First-principles data

orthorhombic SrHgPBr in Pmm2 (uniaxially strained by +2% along [010], zero transverse strain) was studied in PBE+D3(BJ), where its total energy per atom referenced to zero strain equals 1.929 meV/atom and its uniaxial normal stress (compression negative) equals 1.062 GPa.
rhombohedral Ca2SiCO6 in R32 ((0001) plane strained biaxially by +2.4%) was studied in SevenNet-l3i5 (machine-learned potential), where its total energy per atom referenced to zero strain equals 7.042 meV/atom and its avg. in-plane stress (+ = tension) equals 3.411 GPa.
La5Sn3 in P63/mcm (+1% biaxial strain in the (10-10) plane) was studied in MACE-MPA-0 (machine-learned potential), where its total energy per atom referenced to zero strain equals 1.032 meV/atom and its avg. in-plane stress (+ = tension) equals 0.546 GPa.
trigonal Ga2AlAs2Sb in P3m1 (uniaxially strained by +1% along [11-20]) was studied in r2SCAN, where its total energy per atom referenced to zero strain equals 0.820 meV/atom and its uniaxial normal stress (compression negative) equals 1.051 GPa.
SnGeTi2O8 in Pmmm (+1.6% uniaxial strain along [001]) was studied in PBE+U (remark: doubtful: it includes the strain energy of another functional's geometry), where its total energy per atom referenced to zero strain equals -3.966 meV/atom.
Within PET-MAD-S 1.6 (machine-learned potential), trigonal magnesium germanium nitride in P3m1 ((0001)-plane biaxial strain: +1%, cell clamped out of plane) is found to have a total energy per atom referenced to zero strain of 2.566 meV/atom and an avg. in-plane stress (+ = tension) of 3.363 GPa.
cotunnite hafnium dioxide in Pnma ((100)-plane biaxial strain: -2.25%, cell clamped out of plane) was studied in r2SCAN, where its total energy per atom referenced to zero strain equals 20.44 meV/atom and its avg. in-plane stress (+ = tension) equals -15.63 GPa.
monoclinic PdN6H12O4 in C2/m ((001) plane strained biaxially by +3.6%) was studied in r²SCAN+rVV10, where its total energy per atom referenced to zero strain equals 2.052 meV/atom and its avg. in-plane stress (+ = tension) equals 1.434 GPa.
Within PBEsol, Ti5Mo2C3N4 in Imm2 (-1.5% biaxial strain in the (100) plane) is found to have a total energy per atom referenced to zero strain of 9.046 meV/atom and an avg. in-plane stress (+ = tension) of -10.19 GPa.
Within PET-MAD-S 1.6 (machine-learned potential), tetragonal Cs2CdPbBr6 in P4/mmm ((100)-plane biaxial strain: +3%, cell clamped out of plane) is found to have a total energy per atom referenced to zero strain of 11.01 meV/atom and an avg. in-plane stress (+ = tension) of 1.420 GPa.
Within MACE-MPA-0 (machine-learned potential), orthorhombic ordered Mg0.4Zn0.6O in Imm2 ((001) plane strained biaxially by +0.5%) is found to have a total energy per atom referenced to zero strain of 0.207 meV/atom and an avg. in-plane stress (+ = tension) of 0.532 GPa.
tetragonal Y5Ni2Bi in I4/mcm ((001) plane strained biaxially by +2.4%) was studied in PBEsol, where its total energy per atom referenced to zero strain equals 6.506 meV/atom and its avg. in-plane stress (+ = tension) equals 1.810 GPa.
Within GFN1-xTB (tight binding), 2H-aluminium phosphide (uniaxially strained by +3% along [11-20]) is found to have a total energy per atom referenced to zero strain of 5.645 meV/atom and a uniaxial normal stress (compression negative) of 2.715 GPa.
monoclinic Ba2LaTaO6 in C2/m ((001) plane strained biaxially by -2%) was studied in PW91, where its total energy per atom referenced to zero strain equals 7.456 meV/atom and its avg. in-plane stress (+ = tension) equals -3.675 GPa.
monoclinic potassium wolframate in C2/m ((001) plane strained biaxially by +0.8%) was studied in PET-OMAD-S (machine-learned potential), where its total energy per atom referenced to zero strain equals 0.420 meV/atom and its avg. in-plane stress (+ = tension) equals 0.454 GPa.
Within MACE-MPA-0 (machine-learned potential), trigonal ordered ZnS0.5Se0.5 in P3m1 (uniaxially strained by +1% along [0001]) is found to have a total energy per atom referenced to zero strain of 0.682 meV/atom and a uniaxial normal stress (compression negative) of 1.011 GPa.